Calculated properties

| Compound | Space group | System | Theory | Remark | Result |
|---|---|---|---|---|---|
| Al2Ga3InP6 | C222 | neutral Ga(Al) defect, 24-atom supercell, referenced to the pure elements | SevenNet-0 (machine-learned potential) | - | E_f 0.5 eV |
| chalcostibite CuS2Sb | - | Ru(Cu) defect, 1 out of 8 | GGA-PBEsol | doubtful | substitution energy 1.6 eV |
| AuCo14Ni12 | I4/mmm | - | r2SCAN+rVV10 | - | average DOS within approximately ±0.4 eV of the Fermi level 0.905 states/eV per atom; spin polarisation in the vicinity of the Fermi level -70.40 %; maximum atom-resolved spin moment 1.988 Bohr magnetons |
| (100)-oriented CaIrSn3 surface | I4mm | 4.7 Å thick film | r2SCAN+SOC | - | specific surface energy 0.7 J m-2 |
| (100)-oriented Cu2O5Y2 surface | C2/m | 22.9 Å thick film | LDA | - | average DOS within approximately ±0.2 eV of the Fermi level 0.305 states/eV per atom |
| double perovskite AlNbO6Sr2 | - | Zr(Nb) defect, 1 out of 4 | MS1 | - | computed largest gap near EF 3.387 eV; computed energy gap between occupied and unoccupied states 0.000 eV |
| Si2Ta | P3212 | Au(Si) defect, 1 out of 18 | HSE | - | substitution energy 1.7 eV |
| Cr2Co5Ir | I4/mmm | - | r²SCAN | doubtful: the cells may be in different spin or electronic states, so their differences needn't come from the stated change | formation enthalpy 0.2 eV per atom |
| ordered W0.5Mo0.5SSe | - | atomically thin sheet | r²SCAN | - | lattice parameter a 3.249 Å; length of lattice vector b 5.629 Å; distance between the outermost atomic planes 3.216 Å |
| (010)-oriented ordered PbS0.75Se0.25 surface | P21/m | 6.3 Å thick film | HISS+SOC | doubtful: it includes the strain energy of another functional's geometry | specific surface energy 0.4 J m-2 |
| Fe2Pt | - | (001)-cut slab, ≈11 Å thick, Fe → Cu substitution at the outermost Fe sites | GGA-PBEsol | - | average distance from each atom to its closest neighbor 2.565 Å; distance between the outermost atomic planes 9.231 Å; distance from a substituent to the closest unsubstituted atom of the slab 2.551 Å |
| (110)-oriented IrPt8 surface | I4/mmm | 5.9 Å thick film | r²SCAN | - | vacuum work function 5.7 eV |
| Nb3CN2 | P-6m2 | - | r²SCAN | - | lattice parameter a 2.986 Å; lattice parameter c 17.20 Å |
| La8NP3S3 | R-3m | - | r²SCAN | - | formation enthalpy -1.9 eV per atom |
| Chevrel-phase Mo6Se8Sr | - | Cl(Se) defect (3-fold site), 1 out of 16 | optPBE-vdW | - | average DOS within approximately ±0.4 eV of the Fermi level 0.380 states/eV per atom |
| ordered CaGa2Sn0.75Ge0.25 | I4/mmm | - | PET-MAD-S 1.6 (machine-learned potential) | - | volume per atom 22 Å³ per atom |
| AuNb6Ni | Pm-3 | Pt(Ni) defect, 1 out of 4 | r²SCAN | - | lattice parameter a 5.159 Å; mean dopant-site bond length (CN = 12) 2.915 Å; volume change per atom 0.661 % |
| AgHfPd14 | P4/mmm | neutral v(Pd) defect (site 1 of 5), 32 atoms/cell | optB86b-vdW | - | average DOS within approximately ±0.4 eV of the Fermi level 1.095 states/eV per atom |
| Ba2Zr6O13 | C2/m | neutral Li interstitial, 42-atom cell, from the pure elements | SevenNet-0 (machine-learned potential) | doubtful: it relaxed to a cell whose proportions differ from the given one's by over 8% | E_f 0.8 eV |
| Zr2TiNbN4 | P4mm | (110) surface, 6.7 Å film | r2SCAN+SOC | - | computed band gap Eg 0.0 eV |
| (110)-oriented Au2Y3Zn surface | P4/mmm | 10.1 Å thick film | r2SCAN+SOC | - | vacuum work function 3.4 eV |
| ordered Sc0.125Ga0.125Al0.75N | Pm | neutral v(Al) defect (site 5 of 6), 32 atoms/cell | HSE | - | computed largest gap near EF 1.910 eV; computed energy gap between occupied and unoccupied states 1.140 eV; cell spin magnetic moment 3 Bohr magnetons; maximum atom-resolved spin moment 0.649 Bohr magnetons |
| Nb5Fe | C2/m | - | PET-OMat-S (machine-learned potential) | - | bulk modulus B0 180 GPa |
| SrCa2Te3 | P-3m1 | (10-10) surface, 11.8 Å film | HSE | - | average distance from each atom to its closest neighbor 3.042 Å; z_max − z_min of the slab's atomic positions 10.59 Å; closest atom–atom distance 2.908 Å |
| CsLuTe2 | P63/mmc | - | r²SCAN | - | volume per atom 38 Å³ per atom |
| (010)-oriented Ca3Co4Ga2 surface | C2/m | 6.1 Å thick film | r²SCAN | doubtful | vacuum work function 3.3 eV |
| VNiGa | P63/mmc | (11-20) surface, 4.1 Å film | r²SCAN | - | average DOS within approximately ±0.2 eV of the Fermi level 1.126 states/eV per atom |
| Hf3S5Te | P31m | atomically thin sheet, 2 ML | r2SCAN+D3(BJ) | - | direction-averaged hole mass mh (harmonic mean) 0.274 m_0 |
| PZr | R3m | neutral Zr(i) defect, 28 atoms/cell | LDA | - | average DOS within approximately ±0.4 eV of the Fermi level 0.375 states/eV per atom |
| L10 NiPt | P4/mmm | Zn(Pt) defect, 1 out of 16 | PBEsol+DMFT | - | largest paramagnetic-state d-shell local moment at long times 0.303 Bohr magnetons; largest instantaneous d-shell magnetic moment 1.062 Bohr magnetons |
| D023 MgAg3 | I4/mmm | (100) surface, 4.1 Å film | HSE | doubtful | average DOS within approximately ±0.2 eV of the Fermi level 0.418 states/eV per atom |
| (110)-oriented Al4LaY5 surface | P4/mmm | 5.0 Å thick film | PET-OMat-S (machine-learned potential) | - | specific surface energy 0.9 J m-2 |